First-principles data

| Crystal | Space group | Theory | Enthalpy of formation [eV/atom] |
|---|---|---|---|
| trifluorophosphine oxide | R3m, #160 | HSE06+D3 | -2.6 |
| Ta₅Fe₆GeSb₄ | R3m, #160 | DFT (r2SCAN) | -0.1 |
| GeSeS | P4₂mc, #105 | vdW-DF-cx | -0.2 |
| Bi₂O₂(SO₄) | C2/c, #15 | DFT (r2SCAN) | -1.5 |